{"compound": "titanium nitride", "space_group": "Fm-3m, No. 225", "system": "bound C–vacancy pair, with the vacancy on the N site,", "method": "RPBE on rescaled r²SCAN geometries", "remark": "not checked against measurements", "log10 of the vacancies per host atom needed to trap half of the C (100 °C)": -85.1, "log10 of the vacancies per host atom needed to trap half of the C (400 °C)": -46.8, "log10 of the vacancies per host atom needed to trap half of the C (800 °C)": -29.1}